{"compound": "amorphous oxide of In and Ga in the atomic ratio 1:5", "system": "O atom (bonded to 1 In and 2 Ga; 3.84 Å from the defect) at an O vacancy (charge 0; the missing O was bonded to 3 Ga; nearest metals Ga at 1.5 Å, Ga at 1.7 Å, Ga at 1.9 Å, Ga at 3.6 Å and Ga at 3.6 Å)", "method": "r2SCAN", "remark": "not checked against measurements; a learned potential made the glass; with the core hole its sign may differ", "initial-state O 1s binding-energy shift (relative to its element's mean in the defect-free film) [eV]": -0.50, "initial-state O 1s binding-energy shift (relative to the same atom without the defect) [eV]": -0.13}
{"compound": "amorphous oxide of Ga and Zn in the atomic ratio 2:1", "system": "O atom (bonded to 2 Ga and 1 Zn; 3.02 Å from the defect) at an O vacancy (charge +2; the missing O was bonded to 2 Ga and 2 Zn; nearest metals Ga at 2.2 Å, Zn at 2.4 Å, Ga at 2.4 Å, Zn at 2.7 Å and Zn at 2.8 Å)", "method": "r2SCAN", "remark": "not checked against measurements; a learned potential made the glass; without the cell's charged background, about 0.2 eV higher per unit of positive charge; with the core hole its sign may differ", "initial-state O 1s binding-energy shift (relative to its element's mean in the defect-free film) [eV]": 0.15, "initial-state O 1s binding-energy shift (relative to the same atom without the defect) [eV]": 0.12}
{"compound": "amorphous indium gallium zinc oxide with an atomic ratio of In:Ga:Zn = 3:2:1", "system": "O atom (bonded to 3 In; 3.43 Å from the defect) at an O vacancy (charge +2; the missing O was bonded to 1 In, 2 Ga and 1 Zn; nearest metals In at 2.3 Å, Zn at 2.4 Å, Ga at 2.6 Å, Ga at 2.7 Å and Ga at 3.1 Å)", "method": "r2SCAN", "remark": "not checked against measurements; a learned potential made the glass; without the cell's charged background, about 0.2 eV higher per unit of positive charge; with the core hole its sign may differ", "initial-state O 1s binding-energy shift (relative to its element's mean in the defect-free film) [eV]": -0.50, "initial-state O 1s binding-energy shift (relative to the same atom without the defect) [eV]": 0.14}
{"compound": "amorphous In-Ga oxide (In:Ga = 2:1)", "system": "O atom (bonded to 3 In and 1 Ga; 2.73 Å from the defect) at an O vacancy with one H 2.8 Å away (charge -1; as H on metal; the missing O was bonded to 2 In and 2 Ga; the metals nearest to the vacant site are In at 1.8 Å, Ga at 1.9 Å, In at 2.2 Å, Ga at 2.5 Å and Ga at 3.6 Å)", "method": "r2SCAN", "remark": "not checked against measurements; a learned potential made the glass; metals trap two of the electrons, and in HSE06 such forms are almost never as stable as charge +1; includes a lasting rearrangement of the glass; without the cell's charged background, about 0.2 eV higher per unit of positive charge; with the core hole its sign may differ", "initial-state O 1s binding-energy shift (relative to its element's mean in the defect-free film) [eV]": -0.12, "initial-state O 1s binding-energy shift (relative to the same atom without the defect) [eV]": 0.00}
{"compound": "amorphous oxide of Ga and Zn in the atomic ratio 5:1", "system": "O atom (bonded to 2 Ga and 1 Zn; 2.94 Å from the defect) at an O vacancy holding one H (charge +1; as H on metal; the missing O was bonded to 3 Ga; nearest metals Ga at 1.8 Å, Ga at 2.1 Å, Ga at 2.9 Å, Ga at 3.1 Å and Ga at 3.7 Å)", "method": "r2SCAN", "remark": "not checked against measurements; a learned potential made the glass; includes a lasting rearrangement of the glass; without the cell's charged background, about 0.2 eV higher per unit of positive charge; with the core hole its sign may differ", "initial-state O 1s binding-energy shift (relative to its element's mean in the defect-free film) [eV]": -0.19, "initial-state O 1s binding-energy shift (relative to the same atom without the defect) [eV]": -0.48}
{"compound": "a-Ga2O3", "system": "O atom (neighbours Ga at 1.83 Å (which has 4 O), Ga at 1.92 Å (4 O), Ga at 1.98 Å (5 O); 1.82 Å from the defect) at an O vacancy (charge +2; the missing O was bonded to 3 Ga; nearest metals Ga at 2.0 Å, Ga at 2.2 Å, Ga at 2.6 Å, Ga at 3.1 Å and Ga at 3.4 Å)", "method": "r2SCAN", "remark": "not checked against measurements; a learned potential made the glass; without the cell's charged background, about 0.2 eV higher per unit of positive charge; with the core hole its sign may differ", "initial-state O 1s binding-energy shift (relative to its element's mean in the defect-free film) [eV]": 0.73, "initial-state O 1s binding-energy shift (relative to the same atom without the defect) [eV]": 1.28}